First-principles data

Formula; Space group; System; Theory; Remark; Result
orthorhombic TaNbCu2Al2; Amm2, no. 38; neutral Al-on-Cu antisite (site 2 of 3), 36-atom cell; r2SCAN; -; density of states N(E) averaged over approximately E_F ± 0.4 eV 0.534 states/eV per atom
tetragonal CuGaAl; P4/nmm, no. 129; neutral missing Ga atom, 24-atom cell, from the pure elements; PET-MAD-S 1.6 (machine-learned potential); -; defect formation enthalpy ΔH_f 1.67 eV
Pd2PtSn2; Cmc21; (100) surface, 4.3 Å film; PBEsol; -; density of states N(E) averaged over approximately E_F ± 0.2 eV 0.625 states/eV per atom
Nb2VO6; C2/m; -; LDA+U; -; highest spin moment of any atom 2.647 μ_B
triclinic Nb3Se5; P1, no. 1; -; GFN1-xTB (tight binding); -; calculated ε(lowest unoccupied) − ε(highest occupied) 0.000 eV
ZrZn2Sb; I-4m2; (100) surface, 7.9 Å film; vdW-DF3-opt2; -; E_vac − E_F 4.25 eV
Hf3Mn2Ag; P4/mmm; (110) surface, 8.8 Å film; PBEsol; -; "density of states N(E) averaged over approximately E_F ± 0.2 eV 1.054 states/eV per atom; spin polarization near the Fermi level -39.23 %; highest spin moment of any atom 1.655 μ_B"
(110)-oriented orthorhombic Ca2MgWN4 surface; Pmn21, no. 31; 9.5 Å film; SCAN; doubtful: it includes the strain energy of another functional's geometry; surface formation energy 0.88 J/m2
monoclinic Ti3CN2; P21/m, no. 11; Ge at the C position, 1 in 4; SG4; doubtful: it includes the strain energy of another functional's geometry; substitutional energy 4.43 eV
tetragonal MgY2CoC; P4/mmm, no. 123; -; WC; doubtful: it includes the strain energy of another functional's geometry; E_f -0.26 eV per atom
(100)-oriented orthorhombic TiCo5 surface; Cmmm, no. 65; 5.2 Å film; PBEsol; doubtful; magnetic moment 1.07 μB per atom
(001)-oriented monoclinic Y3Te2S2 surface; C2/m, no. 12; 21.5 Å film; HSE06; -; density of states N(E) averaged over approximately E_F ± 0.2 eV 0.236 states/eV per atom
BaZn; Pm-3m; -; r2SCAN; -; "density of states N(E) averaged over approximately E_F ± 0.2 eV 0.745 states/eV per atom; mean magnitude of the group velocity on the Fermi surface 6.337 10⁵ m/s"
K2TlPO4; Imm2; (100) surface, 8.5 Å film; LDA; doubtful: it includes the strain energy of another functional's geometry; surface formation energy 0.65 J/m2
monoclinic ordered HfSe1.5Te0.5; C2/m, no. 12; -; LDA; -; density of states N(E) averaged over approximately E_F ± 0.4 eV 0.179 states/eV per atom
Rb2CaZn2Se4; C2/m; (010) surface, 8.2 Å film; r2SCAN+rVV10; -; ionization energy 4.15 eV
trigonal NaSrLaF6; P3, no. 143; neutral missing F atom (next to 8 F, 2 La, 1 Na and 1 Sr), 27-atom cell; PBEsol; -; "mean radial displacement of the defect's first coordination shell (positive outward) -0.002 Å; max. displacement of host atoms 0.052 Å"
orthorhombic InGaAsSb; P2221, no. 17; neutral interstitial O, 32-atom cell, from the pure elements; PBEsol; -; defect formation enthalpy ΔH_f -1.34 eV
(11-20)-oriented trigonal Au3Ag2In4 surface; P3m1, no. 156; 9.0 Å film; HSE06; doubtful; density of states N(E) averaged over approximately E_F ± 0.2 eV 0.379 states/eV per atom
Mg4Rh3Cu; I4/mmm; -; SevenNet-0 (machine-learned potential); -; "elastic modulus C44 60.80 GPa; ν_H 0.356; longitudinal wave velocity of the polycrystalline aggregate 4.922 km/s; transverse acoustic velocity v_T in polycrystalline form 2.326 km/s; θ_D from the mean sound velocity 313.6 K"
orthorhombic ordered Cd0.5Zn0.5Se; Pmn21, no. 31; -; HSE06; -; average volume per atom 25.9 A^3/atom
Cs2AgNbS4; Fddd; (010) surface, 14.1 Å film; r2SCAN; -; ionization energy 4.80 eV
Y5SiSe4; I4/m; (100) surface, 18.1 Å film; MACE-MPA-0 (machine-learned potential); -; surface formation energy 0.86 J/m2
tetragonal Cs2PtH4; P42/mnm, no. 136; Ag at the Pt position, 1 in 4; DD-r2SCANH; doubtful; calculated largest gap near E_F 2.606 eV